Calculated properties

W(110) (clean surface), triethylaluminium adsorbed on a full inhibitor layer of aniline (bound by aniline → C6H6N* + ½ H2; 2.0 per nm²), simulation cell cross-section 1.48 nm²; transition-state theory on r2SCAN+rVV10 (remark: not checked against measurements; the inhibitors move aside, over an unknown barrier; with estimated vibrations); Arrhenius activation energy of molecular desorption (250 °C) 2.12 eV; log10 of the prefactor of molecular desorption in s⁻¹ (250 °C) 20.4; log10 of the rate constant of molecular desorption in s⁻¹ (150 °C) -4.8; log10 of the rate constant of molecular desorption in s⁻¹ (250 °C) 0.1; log10 of the rate constant of molecular desorption in s⁻¹ (350 °C) 3.3
a-Si3N4 slab terminated by NH2 (4.3 nm⁻²) and NH (4.3 nm⁻²), bis(cyclopentadienyl)dimethylhafnium adsorbed on a full inhibitor layer of acetic acid (bound by AcOH + NH2* → C2H3O2* + NH3; 4.3 per nm²), less one molecule per cell,, simulation cell cross-section 1.16 nm²; transition-state theory on optB88-vdW//r2SCAN+rVV10 (remark: not checked against measurements; one patch of a glass that a learned potential made; the slab has a lower form; with estimated vibrations); Arrhenius activation energy of molecular desorption (250 °C) 1.01 eV; log10 of the rate constant of molecular desorption in s⁻¹ (150 °C) 5.7; log10 of the rate constant of molecular desorption in s⁻¹ (250 °C) 8.0; log10 of the rate constant of molecular desorption in s⁻¹ (350 °C) 9.6
amorphous SiO2 surface bearing 4.1 OH groups per nm², Hf(NO3)4 adsorbed on a full inhibitor layer of (dimethylamino)trimethylsilane (bound by SiMe3(NMe2) + H* → SiC3H9* + C2H7N; 2.8 per nm²), less one molecule per cell,, simulation cell cross-section 1.45 nm²; transition-state theory on optB88-vdW//r2SCAN+rVV10 (remark: not checked against measurements; one patch of a glass that a learned potential made; the slab has a lower form; with estimated vibrations); Arrhenius activation energy of molecular desorption (250 °C) 1.12 eV; log10 of the rate constant of molecular desorption in s⁻¹ (150 °C) 6.8; log10 of the rate constant of molecular desorption in s⁻¹ (250 °C) 9.4; log10 of the rate constant of molecular desorption in s⁻¹ (350 °C) 11.1
amorphous Al2O3 with 7.2 OH per nm², Mo(C6H6)2 adsorbed, 1.11 nm² cell; transition-state theory on ωB97M-V//r2SCAN+rVV10 (remark: not checked against measurements; a structure isn't fully relaxed; one patch of a glass that a learned potential made; the slab has a lower form); Arrhenius activation energy of molecular desorption (250 °C) 0.88 eV; log10 of the rate constant of molecular desorption in s⁻¹ (150 °C) 6.0; log10 of the rate constant of molecular desorption in s⁻¹ (250 °C) 8.0; log10 of the rate constant of molecular desorption in s⁻¹ (350 °C) 9.4; log10 of the rate constant of molecular desorption in s⁻¹ (450 °C) 10.3
Ru(0001) (clean surface), tricarbonyl(1,3-cyclohexadiene)ruthenium adsorbed on a full inhibitor layer of aniline (bound by aniline → C6H6N* + ½ H2; 1.9 per nm²), simulation cell cross-section 1.57 nm²; transition-state theory on rev-vdW-DF2//r2SCAN+rVV10 (remark: not checked against measurements; with estimated vibrations); Arrhenius activation energy of molecular desorption (250 °C) 0.62 eV; log10 of the rate constant of molecular desorption in s⁻¹ (150 °C) 10.6; log10 of the rate constant of molecular desorption in s⁻¹ (250 °C) 12.1; log10 of the rate constant of molecular desorption in s⁻¹ (350 °C) 13.0
amorphous HfO2 with 6.7 OH per nm², H2O adsorbed on a full inhibitor layer of (diethylamino)trimethylsilane (bound by SiMe3(NEt2) + H* → SiC3H9* + C4H11N; 2.5 per nm²), 1.19 nm² cell; transition-state theory on r2SCAN+rVV10 (remark: this method missed its lab check on layers' densities and losses; one patch of a glass that a learned potential made); Arrhenius activation energy of molecular desorption (250 °C) 0.71 eV; log10 of the prefactor of molecular desorption in s⁻¹ (250 °C) 15.9; log10 of the rate constant of molecular desorption in s⁻¹ (150 °C) 7.5; log10 of the rate constant of molecular desorption in s⁻¹ (250 °C) 9.1; log10 of the rate constant of molecular desorption in s⁻¹ (350 °C) 10.2; log10 of the rate constant of molecular desorption in s⁻¹ (450 °C) 10.9